1. trigonal InAu2PdCo [P3m1, trigonal]: DFT-PBEsol magnetic moment per atom 0.00 μB per atom
2. Co2Cu7 [P-31m]: PBEsol+SOC magnetic moment per atom 0.32 μB per atom
3. tetragonal HoAgRb2F6 [I4/m, tetragonal]: hybrid DFT (HSE06) magnetic moment per atom 0.40 μB per atom
4. cubic Co4FeHf [F-43m, cubic]: hybrid DFT (HSE06) magnetic moment per atom 1.49 μB per atom